Calculated properties

NiCo3 intermetallic [Pm-3m], at the lattice parameters of MoCo3 by DFT-PBEsol (remark: without LO-TO splitting) => ω_max(Γ) 214 cm⁻¹